alpha-BeO, P diffusing interstitially, path: the lowest for long-range travel, charge -1 / DFT-r2SCAN (remark: not checked against measurements) / migration barrier: 1.05 eV
the aqueous cleavage of the Hf-N bond of Hf(OH)3-NHHf(OH)3 (a cluster model of the oxidised surface of a nitride of Hf) by H2O2 (keeping its O-O bond), 3 further explicit waters, etchant at 1 mol/L, a path on which the metal first binds the new group / r2SCAN-D4/SMD//B3LYP-D4 (remark: this method missed its lab check; includes the metal's uptake of water; the metal may hold too few waters; forms with a further bridge, which can be much lower, were left out) / Gibbs energy of the reactant complex relative to the separated reactants (25 °C): -159.5 kJ/mol / Gibbs energy of the first transition state relative to the separated reactants (Hf-O forms and H transfer, 25 °C): -98.6 kJ/mol / Gibbs energy of the first intermediate relative to the separated reactants (with the bond whole and a new group other than water on the metal, 25 °C): -174.8 kJ/mol / Gibbs energy of the second intermediate relative to the separated reactants (with the bond whole and a new group other than water on the metal, 25 °C): -171.5 kJ/mol / Gibbs energy of the product complex relative to the separated reactants (25 °C): -243.1 kJ/mol
reaction As(NCO)3(g) + e⁻ → As(NCO)2⁺(g) + NCO⁻(g) + e⁻ / B2GP-PLYP-D3(BJ)//ωB97X-D3(BJ) (remark: not checked against measurements) / thermochemical threshold energy at 0 K: 7.82 eV
Ag4/Ag(111), lowest-energy structure found, unreacted with the surface / DFT-PBEsol (remark: the same calculation in r2SCAN+rVV10 missed its lab check) / binding energy per atom against isolated adatoms (positive if bound): 0.23 eV / energy to detach one atom as an isolated adatom: 0.47 eV / energy per atom relative to the bulk metal: 0.52 eV / binding energy per atom against free atoms (positive if bound): 2.57 eV / energy to split into adsorbed clusters of 2 and 2 atoms: 0.61 eV
gaseous ZrI2, name: zirconium diiodide / r2SCAN-D4//ωB97X-D3(BJ) (remark: not checked against measurements) / adiabatic ionization energy: 6.96 eV
dried non-crystalline SiO2 with strained, surface-exposed Si and free OH at an areal density of 1.4 nm⁻², C atom (in CF2; bonded to 2 F, and to O and Si of the surface) of reacted CF2 (inserted into a surface Si-O bond), areal coverage of 0.69 per square nanometer / HSE06 ΔSCF on r2SCAN+rVV10 geometries (remark: not checked against measurements; one small patch, and a learned potential made the glass; the surface is metastable, as it has a lower form; other products may be lower) / core-level C 1s binding-energy shift (relative to C bonded to 2 F in gaseous CF2): -1.84 eV
the reaction MoOI3* → MoOI2* + I* on Mo(110) / rev-vdW-DF2 (remark: this method puts whole depositions too far uphill) / reaction energy (each species adsorbed separately): -0.24 eV
Ga (space group Cmce), r2SCAN structure, axes a < c < b / r2SCAN + Boltzmann transport with a constant mean free path (remark: not checked against measurements) / transverse orbital magnetoresistance Δρ/ρ (averaged over three axes, with field times mean free path at 100 T nm): 4.7 % / transverse orbital magnetoresistance Δρ/ρ (averaged over three axes, with field times mean free path at 1000 T nm): 76 % / longitudinal orbital magnetoresistance Δρ/ρ (averaged over three axes, with field times mean free path at 100 T nm): 1.8 % / longitudinal orbital magnetoresistance Δρ/ρ (averaged over three axes, with field times mean free path at 1000 T nm): 29 %